Calculated properties

We ran r²SCAN on hexagonal CaCuP (P63/mmc) and found that its L* value is 75, its color coordinate a* is 1, its CIELAB yellow-blue coordinate b* is 0.00 and its C* value in CIELAB color space is 1.
We ran r²SCAN on tetragonal Y3ScRu4 (P4/mmm) and found that its L* value is 71, its color coordinate a* is -1, its CIELAB yellow-blue coordinate b* is 8 and its C* value in CIELAB color space is 8.
When rhombohedral BaSrCa2In4 (R-3m) is calculated with r²SCAN, the L* value is 82, the color coordinate a* is 5, the CIELAB yellow-blue coordinate b* is -1 and the C* value in CIELAB color space is 5.
When tetragonal YScMo2 (P4mm) is calculated with r²SCAN, the L* value is 78, the color coordinate a* is -2, the CIELAB yellow-blue coordinate b* is 2 and the C* value in CIELAB color space is 3.
We ran r²SCAN on tetragonal HfPdAs (I4/mmm) and found that its L* value is 76, its color coordinate a* is -4, its CIELAB yellow-blue coordinate b* is 1 and its C* value in CIELAB color space is 4.
When orthorhombic YMg2Ag (Cmcm) is calculated with r²SCAN, the L* value is 88, the color coordinate a* is -1, the CIELAB yellow-blue coordinate b* is -1 and the C* value in CIELAB color space is 2.
We ran r²SCAN on tetragonal Cr3Si4 (I4/mmm) and found that its L* value is 72, its color coordinate a* is 0.00, its CIELAB yellow-blue coordinate b* is 0.00 and its C* value in CIELAB color space is 0.00.
When CuAg8Ga2 (C2/m) is calculated with r²SCAN, the L* value is 89, the color coordinate a* is 1, the CIELAB yellow-blue coordinate b* is 4 and the C* value in CIELAB color space is 4.
We ran r²SCAN+rVV10 on monoclinic Sr2ScHfAs4 (P2/m) and found that its L* value is 67, its color coordinate a* is -4, its CIELAB yellow-blue coordinate b* is 7 and its C* value in CIELAB color space is 8.
We ran r²SCAN on orthorhombic Sc6RhIr5 (Cmmm) and found that its L* value is 78, its color coordinate a* is 3, its CIELAB yellow-blue coordinate b* is 26 and its C* value in CIELAB color space is 26.
We ran r²SCAN on hexagonal Au2InGa2 (P63/mmc) and found that its L* value is 88, its color coordinate a* is -2, its CIELAB yellow-blue coordinate b* is -3 and its C* value in CIELAB color space is 3.
We ran r²SCAN on orthorhombic Zr3PN (Cmcm) and found that its L* value is 78, its color coordinate a* is 0.00, its CIELAB yellow-blue coordinate b* is 5 and its C* value in CIELAB color space is 5.